According to r2SCAN, Ge substituting for Si in Sc4Si3 in I-43d (1 in 12) has a substitution energy E_sub of -0.36 eV.

According to r²SCAN+rVV10, yttrium at the chromium position (Y_Cr) in cubic Cr₂Ti in Fd-3m, cubic (1 in 16) has a substitution energy E_sub of 3.70 eV.

According to HSE06, zirconium at the lanthanum position (Zr_La) in monoclinic ScLaGeO₅ in C2/c, monoclinic (1 in 4) has a substitution energy E_sub of 2.84 eV.

According to r²SCAN+D3(BJ)-ATM, zinc at the aluminum position (Zn_Al) (site 1 of 2) in orthorhombic aluminium titanate in Cmc2₁, orthorhombic (1 in 12) (remark: doubtful: the cell isn't fully relaxed) has a substitution energy E_sub of 6.34 eV.

According to r2SCAN, carbon at the oxygen position (C_O) (next to 2 Ta) in tetragonal Nb₄TaSr₂O₉ in P4/mmm, tetragonal (1 in 18) has a substitution energy E_sub of 5.29 eV.

According to PBEsol, tellurium at the sulfur position (Te_S) (next to 2 Al) in monoclinic AlAcS₃ in C2/m, monoclinic (1 in 18) has a substitution energy E_sub of 1.98 eV.

At the r2SCAN level, aluminum at the tin position (Al_Sn) in half-Heusler SnCoTa in F-43m, cubic (1 in 8) shows a substitution energy E_sub of 0.52 eV.

According to optB88-vdW, Sn substituting for Si in akimotoite (MgSiO3) in R-3 (1 in 14) (remark: doubtful: it includes the strain energy of another functional's geometry) has a substitution energy E_sub of 4.26 eV.